First-principles data

SiH2I2 on a Si(100)-(2×1) slab whose dimer atoms each carry one Cl, coverage 0.85 per nm², reacted: split into SiH2ClI (with Cl from the surface, unbound) and I (on Si), 1 I-Si bond opened by RPBE-D3//r2SCAN+rVV10 (remark: not checked against measurements; other products may be lower) => reactive adsorption energy from the gas (negative if exothermic) -0.43 eV
HF/SiO2(0001) (α-quartz, 0.7 molecules nm⁻² adsorbed on the clean siloxane-bridged surface), surface unit cell of 1.44 nm² by r2SCAN+rVV10 (remark: a rebuilt layer, which a real surface needn't reach; from a provisional projection) => mean H-O ICOHP (added H bonded to 1 O) -9.63 eV, mean H-O bond order ICOBI (added H bonded to 1 O) 0.72
Pca2_1 Hf0.5Zr0.5O2 (101) slab in vacuum (8 cation layers), unpassivated surfaces, lateral cell optimized, polar direction c, Hf and Zr ordered in alternate layers, areas and face polarities refer to the film as cut by r2SCAN+rVV10 (remark: not checked against measurements; the film left that phase as it relaxed, and what it became depends on the search) => mean bond length in cation layer 7 (counted from the polarization's positive face) 2.130 Å, mean bond length in cation layer 8 (counted from the polarization's positive face) 2.069 Å
tantalum disilicide (TaSi2) (space group #180), vacancy-mediated Mn diffusion, on the Ta sublattice, in a pair with one Ta vacancy by r2SCAN => Bader charge of Mn (at the transition state) 0.45 e, magnetic moment of Mn (at the transition state) 2.50 μB, relaxation volume (at the transition state) -1.2 Å³, shortest Mn-Si distance (at the transition state) 2.52 Å, shortest Mn-Ta distance (at the transition state) 3.19 Å
gaseous MoCp2Br, name: bromobis(cyclopentadienyl)molybdenum by ωB97M-V//ωB97X-D3(BJ) => Mo 4d share of the extra electron's orbital in the relaxed anion 80 %, C 2p share of the extra electron's orbital in the relaxed anion 14 %, root-mean-square radius of the extra electron's orbital in the relaxed anion 1.6 Å
shorted FeCAP made of (001)-oriented Pca21 ZrO2 and Re(0001) electrodes, monodomain layer 8 cation planes thick, abrupt junctions, hcp Re strained to be commensurate with it, P taken as the difference from cubic fluorite by LDA on r2SCAN+rVV10 geometries (remark: the same calculation in HSE06 missed its lab check; the electrode is strained by up to 6.0%) => electron barrier (interface that the polarization points away from) 1.26 eV, electron barrier (interface that the polarization points toward) 1.76 eV, hole barrier (interface that the polarization points away from) 2.58 eV, hole barrier (interface that the polarization points toward) 2.07 eV
the reaction C2H2* + O* → CHC* + OH* on Co(0001) by rev-vdW-DF2 (remark: not checked against measurements) => reaction energy (each species adsorbed separately) 0.56 eV
indium mononitride (InN) (space group #186), glide on (10-10) with slip vector 1/3[-12-10], interplanar spacing at the slip plane 2.08 Å, 3% tensile strain normal to the slip plane, work against the constant normal stress included by LDA on r2SCAN geometries (remark: not checked against measurements) => unstable stacking fault energy (relaxed only along the normal) 1428 mJ/m²